First-principles data

the self-trapped-hole peroxide state (q = +2) in a-In-Ga-Zn-O with In:Ga:Zn = 10:1:1 (on atoms up to a few Å from an O site at the VB top, whose original bonds to In measured 2.04, 2.06 and 2.11 Å, Fermi level at the CB bottom, compared with the defect-free film) was studied in HSE06 (remark: a learned potential made the glass; not checked against measurements, and a related check on crystals missed; one site in one model), where its formation energy in charge state +2 equals 2.11 eV.

Within DD-PBE0, N on O's site in amorphous In-Ga oxide (In:Ga = 1:2) (at an O site originally bonded to Ga at 1.84 Å, In at 2.11 Å, In at 2.19 Å, Fermi level at the conduction band minimum, against ½N2 and ½O2) (remark: a learned potential made the glass; not checked against measurements, and a related check on crystals missed; a single hole may be bound too weakly; one site in one model) is found to have a formation energy in charge state 0 of 4.58 eV.